Calculated properties

## a-InGaZnO (In:Ga:Zn = 5:1:6), Zn atom (neighbours O at 1.95, 2.07 and 2.17 Å; H at 1.65 Å; nearest metal Zn at 2.80 Å; 1.65 Å from the defect) at an O vacancy with one H 2.7 Å away (charge 0; as H on metal; the missing O was bonded to 1 In and 3 Zn; the metals nearest to the vacant site are Zn at 1.9 Å, Zn at 2.0 Å, In at 2.2 Å, Zn at 2.2 Å and Zn at 3.1 Å)
HSE06 on r2SCAN geometries results
remark: a learned potential made the glass; it may ionize in a larger cell; this form is never the stable one in HSE06
s contribution to the local spin moment in the PAW sphere: 0.028 electrons
p spin population ρ<sub>p</sub> inside the atom's PAW sphere: 0.038 electrons
local d spin magnetization in the PAW sphere: 0.006 electrons

## Pt interstitial in a-HfO<sub>2</sub>, q = -1, E<sub>F</sub> = E<sub>g</sub>/2 above the VBM, average of the lowest-energy sites of all cells
r2SCAN+rVV10 on r2SCAN geometries results
remark: not checked against measurements; a learned potential made the glass; the glass settled further in some cells
incorporation energy with respect to bulk Pt: 3.40 eV
E<sub>sol</sub> (ref. free Pt atom): -2.71 eV

## H/Ge(110) at a coverage of one H on every top-layer Ge atom, etch step (*Ge)(*GeH)2Ge• + NF3(g) → (*Ge)(*GeH)2GeF + NF2(g) (the dangling bond taking F from NF3), 1.36 nm² surface cell
RPBE//r2SCAN+rVV10 results
remark: not checked against measurements
energy change on adsorption of the intact reactant (negative if bound): 0.07 eV
reaction energy ΔE<sub>r</sub> (free reactants → free products): -2.08 eV
reaction energy from separated reactants to adsorbed products: -2.01 eV
E<sub>des</sub> of the gaseous product: -0.07 eV

## amorphous InGaZnO<sub>4</sub> with 6.9 OH groups/nm², surface Zn atom (bonded to 4 O; 2.5 Å below the adsorbate-free surface's top heavy atom) beside the adsorbed product of the step O-HfCl3* + H2O → O-HfCl2(OH)* + HCl (earlier: HfCl4 binds at O-H and loses Cl as HCl), surface coverage 0.86 nm⁻²
PBEsol ΔSCF on r2SCAN+rVV10 geometries results
remark: its lab check passed, but had no case like this; one small patch, and a learned potential made the glass; the surface is metastable, as it has a lower form; the product may have lower forms
Zn 2p3/2 core-level shift with respect to the substrate line: 0.14 eV

## Ir [Fm-3m], F-O pair (F off-centre on a vacant Ir site and O off-centre on a vacant Ir site), 108-site supercell, 2.69 Å apart, on lattice sites 3.85 Å apart, sharing 2 host neighbours, F beside 3 Ir, O beside 3 Ir
r2SCAN meta-GGA results
shortest oxygen-iridium distance: 1.99 Å
O off-site displacement: 1.19 Å

## amorphous SiO<sub>2</sub> film with Ru(0001) top and bottom electrodes and 1.1 × 10¹⁴ cm⁻² of extra oxygen, Si atom (bonded to 3 O at 1.63 to 1.66 Å and 1 Si at 2.51 Å; 1.4 Å from the defect's centre; 4.8 Å into the amorphous SiO2 from the electrode's outer plane) at an O vacancy (3.8 Å into the amorphous SiO2 from the electrode's outer plane) in a stack
r2SCAN meta-GGA results
remark: one small model of the interface
Si Bader charge (ground state): 2.44 e
occupancy gain of the atom carrying the core hole (states within about ±1 eV of E<sub>F</sub>): 0.02

## reaction of adsorbed MoO<sub>2</sub>F<sub>2</sub> with adsorbed Si to give adsorbed MoO<sub>2</sub>F and adsorbed SiF on Mo(110) pre-covered with 10.7 Si atoms per nm², surface cell area 1.12 nm²
rev-vdW-DF2 results
remark: this method missed its lab check on clean surfaces' barriers; the surface itself rearranges
ΔΔE_TS (covered − clean, each vs. gas phase): 2.32 eV

## a 2-atom Ta cluster on TiN(111), with a full layer of NH in the places of the next N, lowest form found, including any reaction with the surface
DFT (PBEsol) results
remark: the same calculation in r2SCAN+rVV10 missed its lab check; it reacts with the surface, and a lower structure may well be missing; an idealized termination
E<sub>b</sub> = [n E<sub>adatom</sub>/slab − E<sub>cluster</sub>/slab − (n − 1) E<sub>slab</sub>]/n: 0.27 eV
energy per metal atom referenced to the bulk phase of the metal: -0.15 eV

## interstitial O near the interface of amorphous Al2O3 on monolayer MoS2, 5.5 Å into the amorphous Al2O3 from interface 1, bonded to 2 Al + 1 O at charge +1, bonded to 3 Al at charge -2
HSE06+D3(BJ) results
remark: one site in one model; not converged with the cell's size; its depth differs with its charge; this method missed its lab check
thermodynamic charge transition level ε(0/-2) relative to the valence band maximum of monolayer MoS<sub>2</sub>: 1.02 eV
trap depth ε(0/-2) below the monolayer MoS<sub>2</sub> CBM: 1.10 eV
defect level (0/-2) above E<sub>V</sub> of a-Al<sub>2</sub>O<sub>3</sub>: 1.81 eV
thermodynamic transition level (0/-2), energy below the conduction band minimum of amorphous Al<sub>2</sub>O<sub>3</sub>: 3.63 eV

## inward diffusion of N at the Si/Ti-terminated C54-TiSi2(131) surface, axes a < b < c, the most weakly bound atom of an adsorbed layer of 9.5 N atoms/nm² (7 per cell), with the others left on the surface, from its most stable site on the surface to that up to 2.15 Å deep
rev-vdW-DF2 results
remark: not checked against measurements; the layer reconstructs the surface, and other reconstructions may be lower; a lower route may have been missed
E<sub>a</sub> (overall, without ZPE): 1.66 eV
ΔE<sub>ZPE</sub> (transition state minus initial state): -0.03 eV
attempt frequency ν<sub>0</sub> (T = 300 °C): 7.2e+12 s⁻¹

## baddeleyite-type hafnium oxide, Ta atom occupying a Hf lattice site neighboring a Lu atom occupying a Hf lattice site (TaHf–LuHf), charge +1, spin 1/2, about C1 symmetry, nucleus: O with 2 Hf at 2.14 to 2.16 Å and 1 Lu at 2.33 Å, with the most spin
DD-PBE0 on HSE06 geometries results
isotropic part of the ¹⁷O hyperfine tensor: -41.5 MHz
anisotropic ¹⁷O hyperfine coupling constant b (A∥ = a + 2b): -117 MHz
¹⁷O NQCC: -14.0 MHz
integrated spin magnetization in the atom's Voronoi volume: 0.783 electrons

## a-Si<sub>2</sub>N<sub>2</sub>O with coverages of 1.7 nm⁻² for NH<sub>2</sub>, 3.4 nm⁻² for OH and 3.4 nm⁻² for NH, etch step (*NH)(*O)SiF2 + H2O(g) → (*NH)SiF2(OH) + *OH (H2O breaking the Si-O back bond; once the site has reacted with 1 HF), Si site (starting bonds F 1.58, F 1.60, O 1.62, N 1.68 Å) whose 1.62 Å bond is broken, cell area 1.18 nm²
rev-vdW-DF2//r2SCAN+rVV10 results
remark: not checked against measurements; one patch of a glass that a learned potential made; one site of one small amorphous model; the surface is metastable, as it has a lower form
energy change on adsorption of the intact reactant (negative if bound): -0.64 eV

## a single Mg adatom on Ru(10-10)
transition-state theory on r2SCAN+rVV10 with PBEsol's prefactor results
remark: this method missed its lab check on barriers; the slab's magnetism may be an artefact
single-path hopping rate in the second most favorable direction at 25 °C: 0.055 s⁻¹
single-path hopping rate in the second most favorable direction at 100 °C: 33 s⁻¹
single-path hopping rate in the second most favorable direction at 250 °C: 47000 s⁻¹
single-path hopping rate in the second most favorable direction at 400 °C: 2.7e+06 s⁻¹

## MgZnSe2 [P-4m2], Cr on Zn's site, an ordered alloy
DD-RSH-CAM results
remark: this method missed its lab check on levels
ZPL (e⁻ capture at q = +1): 3.10 eV
relaxation energy for electron capture in charge state +1: 0.50 eV
average phonon energy for electron capture in charge state +1: 29 meV
lower limit of the Huang-Rhys parameter for electron capture at q = +1: 17.2
classical nonradiative multiphonon (NMP) barrier for electron capture in charge state +1: 3.39 eV
PL peak position for radiative electron capture by the +1 charge state: 2.60 eV

## amorphous form of Ga<sub>2</sub>O<sub>3</sub>, O atom (bonded to 3 Ga; 3.16 Å from the defect) at an O vacancy (charge +2; the missing O was bonded to 3 Ga; nearest metals Ga at 1.6 Å, Ga at 2.0 Å, Ga at 2.1 Å, Ga at 3.6 Å and Ga at 3.6 Å)
r2SCAN meta-GGA results
remark: not checked against measurements; a learned potential made the glass; includes a lasting rearrangement of the glass; without the cell's charged background, about 0.2 eV higher per unit of positive charge; with the core hole its sign may differ
O 1s binding energy shift without final-state effects, relative to the O average in the defect-free film: -0.03 eV
defect-induced initial-state shift in the O 1s binding energy of the same atom: -0.13 eV

## SiO<sub>2</sub> on Si<sub>0.75</sub>Ge<sub>0.25</sub>(001) biaxially strained to the Si lattice constant, O atom (bonded to 2 Si at 1.62 to 1.71 Å with an angle of 167°; 3.8 Å from the defect's centre; 0.1 Å into the amorphous SiO2 from the interface) at a Si vacancy (charge -1; spin moment 1 μB; 3.4 Å into the Si0.75Ge0.25 from the interface) in a stack
r2SCAN ΔSCF on HSE06 geometries results
remark: atoms' shifts narrowly missed their lab check; one small model of the interface; the alloy is an ordered stand-in; the mean of any spin-split line; atoms move off their sites; a bond of the stack has broken; the defect has rebonded away from its first site
O 1s core-level shift (CLS) referenced to the same atom in the defect-free cell: -0.79 eV

## HfO<sub>2</sub>:(La,Nb) in the polar Pca2₁ phase, on 6.25% and 6.25% of cation sites respectively, (001)-oriented film at +2% biaxial strain, single Hf<sub>28</sub>La<sub>2</sub>Nb<sub>2</sub>O<sub>64</sub> special quasirandom structure, lowest unconstrained polarization-switching path found for 32 formula units
r2SCAN+rVV10 results
transition-state cell volume normalized per cation site: 35.03 Å^3
calculated energy gap (at the transition state): 3.61 eV

## gallium nitride, N self-interstitial neighboring a Ge atom occupying a Ga lattice site (N<sub>i</sub>–Ge<sub>Ga</sub>), charge +1, spin 1/2, about C1 symmetry, nucleus: N with 4 Ga at 1.93 to 1.96 Å, 2.83 Å from the atom with the most spin
r2SCAN on HSE06 geometries results
remark: in a test radical the isotropic part was over 25% off the all-electron value
isotropic ¹⁴N hfcc: 10.8 MHz
axial part b of the ¹⁴N hyperfine interaction (A∥ = a<sub>iso</sub> + 2b): 2.33 MHz

## titanium silicon carbide [No. 194], Ga atom occupying a C lattice site (GaC)
RPBE on r2SCAN geometries results
remark: not checked against measurements
solution energy of Ga relative to bulk Ga and diamond: 4.44 eV

## gaseous SnH2(SiH3), name: dihydrido(silyl)tin
binary-encounter-Bethe (BEB) theory on G0W0 levels//ωB97X-D3(BJ) results
remark: not checked against measurements
Maxwellian-averaged ionization rate coefficient at an electron temperature of 2 eV: 6.2e-16 m³/s
Maxwellian-averaged ionization rate coefficient at an electron temperature of 3 eV: 4e-15 m³/s
Maxwellian-averaged ionization rate coefficient at an electron temperature of 5 eV: 2.2e-14 m³/s
Maxwellian-averaged ionization rate coefficient at an electron temperature of 10 eV: 9.3e-14 m³/s

## 2H-MoSe2 (P63/mmc) with Os on 4.17% of the Mo sites (6.7×10²⁰ cm⁻³), bulk layered crystal, periodic array of neutral dopants, at the undoped r2SCAN+rVV10 lattice, site symmetry mm2, no spin-orbit coupling
TASK on r2SCAN+rVV10 geometries results
remark: not checked against measurements; another form is close in energy, and other methods may prefer it
dopant-induced shift of the lowest CBM sublevel: -0.187 eV
unfolded spectral weight of the lowest component of the split conduction band minimum: 16 %
shift with doping of the next-to-lowest level of the split conduction band minimum (CBM): -0.130 eV
spectral weight of the first excited sublevel of the split conduction band minimum (CBM): 12 %
ΔE on doping (3rd-lowest sublevel of the split CB edge): -0.009 eV
third-lowest split CB-edge level spectral weight: 46 %

## N-covered Rh(111) at a coverage of 8.0 N atoms/nm², starting from the clean surface, reaction 1/2 N2(g) → N(surface), 0.75 nm² surface cell
RPBE//r2SCAN+rVV10 results
remark: r2SCAN+rVV10 missed its lab check; r2SCAN+rVV10's magnetism here may be an artefact
cumulative average reaction energy up to this coverage, starting from zero: 0.44 eV
mean ΔE<sub>rxn</sub> from 5.4 nm⁻² up to this coverage: 1.11 eV

## the gas-phase abstraction TaH3Cp2 + Cl → TaH2Cp2 + HCl
collision theory for hard spheres 5 Å across results
remark: not checked against measurements; no saddle was found, and the real rate may be far lower
log10 of an upper limit on the rate constant (cm³ molecule⁻¹ s⁻¹) at 100 °C in the high-pressure limit: -9.4
log10 of an upper limit on the rate constant (cm³ molecule⁻¹ s⁻¹) at 200 °C in the high-pressure limit: -9.4
log10 of an upper limit on the rate constant (cm³ molecule⁻¹ s⁻¹) at 300 °C in the high-pressure limit: -9.3
log10 of an upper limit on the rate constant (cm³ molecule⁻¹ s⁻¹) at 400 °C in the high-pressure limit: -9.3

## Hf–O bond cleavage in Hf(OH)<sub>3</sub>-OHf(OH)<sub>3</sub> (a cluster model of HfO<sub>2</sub>) by HF<sub>2</sub>⁻ in aqueous solution, 3 added explicit waters, c(etchant) = 1 mol/L, via initial addition of the new group to the metal
LC-ωPBE-D3(BJ)/SMD//B3LYP-D4 results
remark: this method missed its lab check; includes the metal's uptake of water; the metal may hold too few waters; forms with a further bridge, which can be much lower, were left out
G<sub>rel</sub> of the product complex (25 °C, reference: infinitely separated reactants): -159.7 kJ mol⁻¹

## otherwise Cl-passivated Si(001)-(2 × 1) surface, reaction I* + H* → HI(g) (recombinative desorption) at the two atoms of one dimer (Ge-I and Ge-H), 2.36 nm² supercell
transition-state theory on rev-vdW-DF2//r2SCAN+rVV10 results
remark: r2SCAN+rVV10 missed its lab check on barriers; the products lie above the transition state
log₁₀[k(400 °C)/s⁻¹] for the barrier-crossing step: 2.9
log₁₀[k(600 °C)/s⁻¹] for the barrier-crossing step: 5.3
log₁₀[k(800 °C)/s⁻¹] for the barrier-crossing step: 6.8
log₁₀[k(1000 °C)/s⁻¹] for the barrier-crossing step: 7.9

## gaseous Ir(Me-amd)2, name: bis(N,N'-dimethylacetamidinato)iridium
G0W0@ωB97X-D3(BJ)//ωB97X-D3(BJ) results
remark: not checked against measurements
binding energy of occupied level 19, counted from the highest, with levels of like energy grouped: 13.6 eV
binding energy of occupied level 20, counted from the highest, with levels of like energy grouped: 13.8 eV
binding energy of occupied level 21, counted from the highest, with levels of like energy grouped: 14.3 eV
binding energy of occupied level 22, counted from the highest, with levels of like energy grouped: 14.5 eV
binding energy of occupied level 23, counted from the highest, with levels of like energy grouped: 15.2 eV
binding energy of occupied level 24, counted from the highest, with levels of like energy grouped: 15.8 eV

## zinc-blende InP [F-43m], interstitial Ti, in the lowest form on its migration path
HSE06 hybrid DFT results
remark: the same calculation in r2SCAN missed its lab check
defect relaxation volume in charge state +4 at E<sub>F</sub> = E<sub>VBM</sub>: 31.0 Å^3
trace of the relaxation volume tensor for q = +4, E<sub>F</sub> at the CBM: 87.7 Å^3

## bare Pt(111), Mo atom (in C5MoO5; bonded to 4 C and O, and to 2 Pt of the surface) of reacted Mo(CO)6 (split into C5MoO5 (on Pt) and CO (on Pt)), coverage 0.94 per nm²
RPBE ΔSCF on r2SCAN+rVV10 geometries results
remark: not checked against measurements; other products may be lower; less sure for a transition metal in a compound
Mo 3d5/2 core-level shift vs. Mo bonded to 6 C in gaseous molybdenum hexacarbonyl (adsorbate-free surface work function added): -1.46 eV

## BN [F-43m], Cr on B's site, charge 0, spin 3/2, about C2v symmetry, nucleus: B with 4 N at 1.49 to 1.58 Å, 2.64 Å from the atom with the most spin, mean of 2 alike
PBEsol on HSE06 geometries results
¹¹B Fermi contact term A<sub>iso</sub>: 3.29 MHz
b(¹¹B) (A∥ = a + 2b): 1.23 MHz
nuclear quadrupole coupling constant of ¹¹B: 0.32 MHz
integrated spin magnetization in the atom's Voronoi volume: 0.021 electrons

## vanadium aluminum carbide [No. 194], interstitial Na diffusion
r2SCAN meta-GGA results
remark: not checked against measurements
activation energy for migration within the (001) plane: 0.19 eV
upper bound on the 3D migration barrier: 5.68 eV
solution energy at the highest saddle point, relative to bulk Na: 6.60 eV

## Co(CO)<sub>3</sub>(NO)* → Co(CO)<sub>2</sub>(NO)* + CO* on the Al/Co-terminated CoAl(110) surface with 14.3 preadsorbed Al atoms/nm², surface cell area 0.91 nm²
rev-vdW-DF2 results
remark: this method missed its lab check on clean surfaces' barriers; the surface itself rearranges; the layer rearranges into a lower form than its reference; an adsorbed state may be short-lived; only an estimate, as no saddle converged
activation energy from the adsorbed reactant: 0.41 eV

## the gas-phase dissociative electron attachment e⁻ + La(NHMe)3 → La(NHMe)2 + NHMe⁻
CCSD(T)//ωB97X-D3(BJ) results
remark: not checked against measurements
E<sub>th</sub> (thermochemical, 0 K): 3.22 eV